Computed values

Q: What does HSE12s give for a (100)-oriented surface of K2NaTiOF5 [I4mm, no. 107] (11.7 Å film)?
A: The IP is 8.33 eV.

Task: estimate the LAK result for the (100) surface of Al2S3 [C2/m] (7.4 Å film).
Answer: IP 6.61 eV

Q: What does r²SCAN give for the (010) surface of RhNbO4 [P2/c] (5.7 Å film)?
A: The IP is 7.02 eV.

Task: estimate the DFT-LDA result for the (100) surface of Cs2PdH4 [P42/mnm] (15.3 Å film).
Answer: IP 4.38 eV

Task: estimate the HSE result for a freestanding sheet of SnO [Pca21, no. 29] (1 layer).
Answer: IP 5.91 eV
Experimentally, SnO (P4/nmm) has an ionisation energy of 4.65 eV (film, p-type, measured in air, photoelectron spectroscopy in air).

Q: What does GGA-PBEsol give for the (110) surface of Cs2KRhF6 [Fm-3m] (9.6 Å film)?
A: The IP is 4.47 eV.

Q: What does r²SCAN give for a (010)-oriented surface of Ag2CdGeSeTe3 [Cm, no. 8] (13.3 Å film)?
A: The IP is 5.36 eV.

Q: What does GGA-PBEsol give for the (110) surface of Y3CuO6 [P-1] (5.8 Å film)?
A: The IP is 5.69 eV.

Task: estimate the r²SCAN result for the (010) surface of Ga2Al2AsSb3 [Cm] (6.4 Å film).
Answer: IP 5.08 eV

Task: estimate the HISS+SOC result for a (100)-oriented surface of AlBiO4 [Cmmm, no. 65] (6.5 Å film).
Answer: IP 8.74 eV

Task: estimate the r²SCAN result for a (001)-oriented slab of RbTiSe2 (about 8 Å thick (on the ordered crystal's own axes), with Te for the outermost Se).
Answer: IP 4.68 eV

Task: estimate the mTASK result for a (100)-oriented surface of NaAlSe2 [I4/mcm, no. 140] (15.1 Å film).
Answer: IP 6.61 eV